Relaxed structures from a DFT study of the etch step (*N)(*O)2Si(NH2) + H2O(g) → (*N)(*O)Si(NH2)(OH) + *OH (H2O breaking the Si-O back bond) on amorphous Si2N2O with 1.7 NH2, 3.4 OH and 3.4 NH per nm²

They can include metastable forms, forms that only their symmetry keeps from distorting, and reference structures, such as a clean host or a free molecule. Many lattices were held, and may come from another functional. Learned potentials proposed many of the starting structures, and made any amorphous part.

A slab (26 H, 38 N, 19 O and 35 Si atoms), relaxed in r2SCAN+rVV10 with the first 43 atoms held:
118
Lattice="10.922 0 0 0.0679 10.7905 0 0 0 25" pbc="T T F"
H 0.708 9.594 6
H 10.115 7.177 6.79
N 0.896 10.101 6.853
H 7.609 5.787 6.981
H 4.85 7.588 7.139
H 3.106 3.447 7.18
H 0.412 4.178 7.151
H 6.426 8.573 7.28
H 3.903 5.499 7.486
H 7.761 3.693 7.649
O 9.733 1.228 7.785
H 4.053 0.94 7.923
N 7.094 8.241 7.956
Si 10.594 10.637 7.956
N 2.712 3.195 8.079
Si 4.576 6.609 8.206
Si 7.427 6.565 8.23
Si 10.137 7.73 8.165
N 9.49 9.339 8.226
N 7.232 0.273 8.261
Si 1.631 9.395 8.302
H 3.095 9.39 8.338
N 7.762 3.069 8.437
Si 1.142 3.917 8.402
H 6.286 0.528 8.525
Si 8.35 1.501 8.583
N 0.922 7.84 8.628
Si 3.59 1.934 8.909
Si 7.85 9.495 8.861
N 6.018 6.035 9.082
N 8.939 6.819 9.06
N 0.775 10.541 9.269
N 3.588 7.161 9.469
O 0.424 2.97 9.571
N 1.164 5.246 9.554
Si 1.85 6.815 9.665
O 4.874 2.335 9.835
O 2.588 1.441 10.069
Si 8.107 3.356 10.133
N 8.503 1.684 10.305
N 9.365 4.446 10.44
Si 9.002 6.091 10.548
Si 0.161 4.258 10.594
Si 1.464 0.435 10.605
N 7.643 9.654 10.604
Si 6.155 5.449 10.726
N 6.68 3.817 10.953
Si 7.761 0.532 11.242
Si 3.836 7.156 11.184
Si 5.564 2.552 11.308
O 10.35 6.601 11.273
N 2.109 7.254 11.345
O 2.468 10.029 11.251
N 7.515 6.285 11.409
O 4.779 5.851 11.491
N 0.437 1.035 11.879
N 6.275 1.1 11.968
O 4.42 8.345 12.126
Si 1.821 8.784 12.058
N 0.152 9.112 12.057
N 0.45 4.017 12.305
Si 7.961 9.219 12.314
O 4.675 3.289 12.433
Si 10.443 7.641 12.529
N 8.799 10.735 12.512
Si 10.46 10.609 12.655
Si 0.838 2.41 12.864
N 8.841 7.922 12.927
Si 8.015 6.415 13.039
N 2.445 2.207 13.329
N 6.641 9.362 13.415
Si 5.905 0.202 13.451
Si 4.013 8.968 13.634
Si 3.722 3.277 13.722
Si 10.848 5.093 13.668
N 0.433 6.755 13.658
N 2.335 8.689 13.705
N 4.282 10.677 13.719
N 9.101 5.245 13.765
O 10.852 2.146 14.232
O 3.288 4.756 14.207
O 10.653 10.455 14.292
Si 3.139 1.052 14.437
N 7.049 6.567 14.435
O 6.516 1 14.757
Si 1.412 7.675 14.752
Si 6.498 8.199 14.757
N 4.811 8.212 14.929
N 4.234 2.288 15.038
N 0.682 4.564 15.111
Si 0.228 0.874 15.222
H 7.871 3.426 15.264
Si 8.251 5.581 15.262
H 4.298 7.467 15.397
H 10.851 9.152 15.383
N 1.888 0.629 15.512
H 0.383 3.679 15.495
Si 2.297 5.011 15.51
N 2.373 6.692 15.773
O 0.447 8.455 15.826
Si 5.484 1.519 15.94
O 7.743 4.155 15.888
O 7.285 8.737 16.079
H 2.153 0.091 16.329
H 9.725 7.102 16.292
N 8.99 6.437 16.538
H 7.816 8.059 16.537
H 5.025 10.051 16.465
H 9.424 0.802 16.639
O 10.37 0.98 16.631
H 3.32 3.422 16.627
H 2.284 6.959 16.748
N 4.771 0.207 16.776
O 2.789 4.209 16.828
H 6.609 3.253 16.85
O 6.161 2.425 17.089
H 9.311 5.879 17.32
H 4.835 0.252 17.785

A slab (26 H, 38 N, 19 O and 35 Si atoms), relaxed in r2SCAN+rVV10 with the first 43 atoms held:
118
Lattice="10.922 0 0 0.0679 10.7905 0 0 0 25" pbc="T T F"
H 0.708 9.594 6
H 10.115 7.177 6.79
N 0.896 10.101 6.853
H 7.609 5.787 6.981
H 4.85 7.588 7.139
H 3.106 3.447 7.18
H 0.412 4.178 7.151
H 6.426 8.573 7.28
H 3.903 5.499 7.486
H 7.761 3.693 7.649
O 9.733 1.228 7.785
H 4.053 0.94 7.923
N 7.094 8.241 7.956
Si 10.594 10.637 7.956
N 2.712 3.195 8.079
Si 4.576 6.609 8.206
Si 7.427 6.565 8.23
Si 10.137 7.73 8.165
N 9.49 9.339 8.226
N 7.232 0.273 8.261
Si 1.631 9.395 8.302
H 3.095 9.39 8.338
N 7.762 3.069 8.437
Si 1.142 3.917 8.402
H 6.286 0.528 8.525
Si 8.35 1.501 8.583
N 0.922 7.84 8.628
Si 3.59 1.934 8.909
Si 7.85 9.495 8.861
N 6.018 6.035 9.082
N 8.939 6.819 9.06
N 0.775 10.541 9.269
N 3.588 7.161 9.469
O 0.424 2.97 9.571
N 1.164 5.246 9.554
Si 1.85 6.815 9.665
O 4.874 2.335 9.835
O 2.588 1.441 10.069
Si 8.107 3.356 10.133
N 8.503 1.684 10.305
N 9.365 4.446 10.44
Si 9.002 6.091 10.548
Si 0.161 4.258 10.594
Si 1.46 0.439 10.603
N 7.646 9.645 10.6
Si 6.161 5.451 10.733
N 6.681 3.817 10.949
Si 7.766 0.523 11.233
Si 3.842 7.154 11.175
O 2.466 10.033 11.243
Si 5.574 2.549 11.298
O 10.352 6.599 11.278
N 2.112 7.252 11.342
N 7.522 6.271 11.438
O 4.777 5.844 11.491
N 0.425 1.034 11.875
N 6.278 1.093 11.941
Si 1.823 8.783 12.043
O 4.447 8.356 12.081
N 0.156 9.11 12.07
N 0.439 4.026 12.311
Si 7.963 9.206 12.311
O 4.683 3.28 12.427
Si 10.447 7.635 12.539
N 8.797 10.726 12.506
Si 10.455 10.606 12.656
Si 0.821 2.416 12.852
N 8.845 7.916 12.932
Si 8.017 6.399 13.086
N 2.434 2.201 13.289
Si 5.916 0.201 13.42
N 6.64 9.364 13.406
Si 4.046 8.968 13.592
Si 3.695 3.281 13.681
Si 10.847 5.097 13.695
N 0.452 6.762 13.671
N 2.372 8.686 13.67
N 4.294 10.68 13.678
N 9.117 5.275 13.852
O 10.865 2.16 14.233
O 3.272 4.76 14.168
O 10.633 10.471 14.302
Si 3.134 1.033 14.377
N 7.087 6.609 14.5
O 6.536 1.031 14.702
Si 1.476 7.676 14.728
Si 6.486 8.225 14.78
N 4.804 8.2 14.889
N 4.189 2.285 15.01
N 0.703 4.56 15.125
Si 0.241 0.892 15.212
H 0.091 9.238 15.328
Si 8.39 5.787 15.391
H 4.282 7.476 15.376
N 1.904 0.596 15.468
Si 2.316 5.008 15.497
H 0.331 3.745 15.589
Si 5.536 1.646 15.831
N 2.414 6.683 15.767
O 0.598 8.547 15.805
H 9.964 7.491 16.061
O 7.178 8.813 16.131
H 2.182 10.68 16.165
H 7.496 3.859 16.316
O 8.092 4.622 16.446
N 9.19 6.923 16.4
H 7.941 8.257 16.438
H 3.18 3.298 16.511
O 10.432 1.004 16.647
H 9.471 0.958 16.66
O 6.241 2.881 16.659
H 2.31 6.966 16.736
O 2.875 4.183 16.786
H 5.676 10.308 16.828
N 5.074 0.38 16.861
H 5.637 3.589 16.913
H 9.457 6.527 17.293
H 4.749 0.567 17.799

A slab (26 H, 38 N, 19 O and 35 Si atoms), relaxed in r2SCAN+rVV10 with the first 43 atoms held:
118
Lattice="10.922 0 0 0.0679 10.7905 0 0 0 25" pbc="T T F"
H 0.708 9.594 6
H 10.115 7.177 6.79
N 0.896 10.101 6.853
H 7.608 5.787 6.981
H 4.85 7.588 7.139
H 3.106 3.447 7.18
H 0.412 4.178 7.15
H 6.426 8.573 7.28
H 3.903 5.499 7.486
H 7.761 3.693 7.649
O 9.733 1.228 7.785
H 4.053 0.94 7.923
N 7.094 8.241 7.956
Si 10.594 10.637 7.956
N 2.712 3.195 8.079
Si 4.576 6.609 8.206
Si 7.427 6.565 8.23
Si 10.137 7.73 8.165
N 9.49 9.339 8.226
N 7.232 0.273 8.261
Si 1.631 9.395 8.302
H 3.095 9.39 8.338
N 7.762 3.068 8.436
Si 1.142 3.917 8.402
H 6.286 0.528 8.525
Si 8.35 1.5 8.583
N 0.922 7.84 8.628
Si 3.59 1.934 8.909
Si 7.85 9.495 8.861
N 6.018 6.035 9.082
N 8.939 6.819 9.06
N 0.775 10.541 9.269
N 3.588 7.161 9.469
O 0.424 2.97 9.571
N 1.164 5.246 9.554
Si 1.85 6.815 9.665
O 4.874 2.335 9.835
O 2.588 1.441 10.069
Si 8.107 3.356 10.133
N 8.503 1.684 10.304
N 9.365 4.446 10.44
Si 9.002 6.091 10.548
Si 0.161 4.258 10.594
Si 1.462 0.438 10.603
N 7.646 9.647 10.598
Si 6.161 5.451 10.731
N 6.681 3.817 10.949
Si 7.767 0.525 11.234
Si 3.839 7.15 11.176
O 2.467 10.029 11.239
Si 5.572 2.552 11.301
O 10.352 6.597 11.277
N 2.11 7.248 11.343
N 7.521 6.273 11.432
O 4.777 5.842 11.49
N 0.436 1.036 11.882
N 6.278 1.095 11.945
Si 1.821 8.782 12.041
O 4.438 8.35 12.088
N 0.154 9.109 12.059
N 0.436 4.025 12.314
Si 7.963 9.206 12.306
O 4.688 3.283 12.435
Si 10.445 7.637 12.535
N 8.799 10.726 12.505
Si 10.458 10.606 12.651
Si 0.832 2.419 12.86
N 8.845 7.917 12.93
Si 8.013 6.403 13.079
N 2.445 2.212 13.311
Si 5.911 0.19 13.413
N 6.635 9.357 13.393
Si 4.033 8.967 13.595
Si 3.715 3.283 13.703
Si 10.836 5.098 13.698
N 0.442 6.763 13.672
N 2.36 8.687 13.672
N 4.288 10.678 13.67
N 9.103 5.273 13.853
O 10.879 2.154 14.244
O 3.288 4.756 14.199
O 10.639 10.464 14.294
Si 3.146 1.036 14.385
N 7.069 6.613 14.48
O 6.535 0.982 14.716
Si 1.462 7.675 14.73
Si 6.478 8.226 14.768
N 4.796 8.21 14.897
N 4.223 2.278 15.021
N 0.693 4.566 15.127
Si 0.253 0.877 15.21
H 0.059 9.221 15.335
Si 8.347 5.775 15.383
H 4.284 7.469 15.369
N 1.916 0.58 15.47
Si 2.307 5.006 15.511
H 0.345 3.728 15.566
N 2.401 6.686 15.765
O 0.58 8.541 15.81
Si 5.535 1.588 15.851
H 9.968 7.425 16.077
O 7.184 8.808 16.118
H 2.176 10.617 16.121
H 7.244 3.97 16.307
O 7.967 4.62 16.419
N 9.172 6.882 16.403
H 7.938 8.241 16.423
H 9.464 0.851 16.606
O 10.419 0.966 16.637
H 3.349 3.414 16.576
O 6.227 2.784 16.744
H 2.317 6.97 16.735
O 2.818 4.191 16.817
H 5.603 10.22 16.835
N 5.056 0.322 16.868
H 9.403 6.486 17.306
H 6.618 2.501 17.575
H 4.515 0.448 17.708
